Simulation summary

[PBEsol] NaTePO5 (P-1), F substituting for O (site 5 of 5), 1 in 20: net spin moment of the cell = 1 μB, largest spin moment on one atom = 0.156 μB
[PBEsol] TaVO5 (Pnma), Cd substituting for V, 1 in 4: net spin moment of the cell = 3 μB, largest spin moment on one atom = 0.929 μB
[HSE06] CsSiTe3 (Cc), phosphorus on the silicon site (P_Si) (site 1 of 2), 1 in 8 (remark: doubtful): net spin moment of the cell = 0.000 μB, largest spin moment on one atom = 0.000 μB
[r2SCAN] GeHfO3 (R3m), aluminum on the germanium site (Al_Ge), 1 in 7: net spin moment of the cell = 1 μB, largest spin moment on one atom = 0.145 μB
[LDA] Mg4STe3 (Pmn2_1), antimony on the sulfur site (Sb_S), 1 in 4: net spin moment of the cell = 0.993 μB, largest spin moment on one atom = 0.232 μB
[r2SCAN] silicon carbide (P3m1), chlorine on the carbon site (Cl_C) (site 2 of 5), 1 in 20 (remark: doubtful): net spin moment of the cell = 0.109 μB, largest spin moment on one atom = 0.002 μB
[PBEsol] MoLi2OF5 (Cm), neutral fluorine self-interstitial (F_i), 27-atom cell: net spin moment of the cell = 2 μB, largest spin moment on one atom = 0.503 μB
[PBEsol] Ga4P3Sb (P3m1), neutral P vacancy (site 1 of 3), 32-atom cell (remark: doubtful: the moment doesn't fit the electron count, so bands are partly filled on this k-mesh): net spin moment of the cell = 0.556 μB, largest spin moment on one atom = 0.076 μB
[r²SCAN+D3(BJ)] Na3Ba3PBi2 (P31m), neutral P interstitial, 27-atom cell: net spin moment of the cell = 0.976 μB, largest spin moment on one atom = 0.168 μB
[optB86b-vdW] delafossite CuInO2 (R-3m), Re substituting for In, 1 in 7 (remark: doubtful: the moment doesn't fit the electron count, so bands are partly filled on this k-mesh): net spin moment of the cell = 2.604 μB, largest spin moment on one atom = 2.183 μB
[r2SCAN] Zn2SiO4 (I-42d), Be substituting for Si, 1 in 6: net spin moment of the cell = 2 μB, largest spin moment on one atom = 0.358 μB
[rev-vdW-DF2] beta-GaSe (P63/mmc), Cr substituting for Ga, 1 in 16 (remark: doubtful): net spin moment of the cell = 2.995 μB, largest spin moment on one atom = 2.942 μB